Within r²SCAN, tetragonal Cr₅B₃(001) surface (I4/mcm) (terminated by half a plane of B, with 2 Cr beneath) is found to have a work function of 4.75 eV. Measurements on Cr5B3 (I4/mcm) find a work function of 2.72 eV (extrapolated to 0 K from linear high-temperature dependence).

Within r²SCAN, L21 Pd₂ZrSn(111) surface (terminated by half a plane of Sn, with Pd beneath) is found to have a work function of 4.70 eV.

Within r²SCAN, antiperovskite MgNi₃C(100) surface (Ni₂C-terminated, with MgNi beneath) is found to have a work function of 5.31 eV.

The (100) surface of NbRh (P4/mmm) (ending in Nb over Rh) was studied in r²SCAN, where its work function equals 3.74 eV.

Within r²SCAN, the (20-1) surface of Ca3Cu4Al2 (C2/m) (ending in half a plane of Ca over Ca and Cu) is found to have a work function of 2.69 eV.

orthorhombic ScNiSi₃(001) surface (Cmmm) (NiSi₂-terminated, with ScSi beneath) was studied in r²SCAN, where its work function equals 5.22 eV.

Within r²SCAN, tetragonal LaIr₂B₂C(110) surface (I4/mmm) (terminated by 2 Ir, with LaB₂C beneath) is found to have a work function of 4.18 eV.

Within r²SCAN, NaCl-type NpP(111) surface (terminated by half a plane of P, with Np beneath) is found to have a work function of 4.71 eV.